## COSe [R3m]
rVV10 results
G_Hill: 4.89 GPa
VRH-averaged elastic modulus E: 12.46 GPa
C11: 13.07 GPa
C12: 5.71 GPa
C13: 2.37 GPa

## ZrNi8 [I4/mmm]
PET-OMat-S (machine-learned potential) results
G_Hill: 73.81 GPa
VRH-averaged elastic modulus E: 195.3 GPa
C11: 305.3 GPa
C12: 96.51 GPa
C13: 152.2 GPa
C33: 246.1 GPa

## Mg2HgS2Se [P3m1, #156]
r²SCAN results
G_Hill: 17.59 GPa
VRH-averaged elastic modulus E: 47.73 GPa
C11: 84.60 GPa
C12: 43.21 GPa
C13: 38.21 GPa

## Ir5Sc4Y [P4/mmm, #123]
PET-OMat-S (machine-learned potential) results
G_Hill: 62.54 GPa
VRH-averaged elastic modulus E: 165.1 GPa
C11: 218.7 GPa
C12: 116.3 GPa
C13: 119.5 GPa
C33: 227.7 GPa